Simulation summary

amorphous Al$_{2}$O$_{3}$ surface at a coverage of 7.2 F atoms per nm², surface Al atom (bonded to F and 3 O, and to C of the adsorbate; 1.4 Å below the adsorbate-free surface's top heavy atom) beside intact adsorbed AlMe3, coverage 0.90 per nm²
functional: HSE06 ΔSCF on r2SCAN+rVV10 geometries
remark: its lab check passed, but had no case like this; one small patch, and a learned potential made the glass; the surface is metastable, as it has a lower form; partly dissociated, with a bond stretched by over 18%; at best metastable, as a reacted form is lower; a bond of the surface opens
Al 2p3/2 BE shift from the substrate signal: -0.09 eV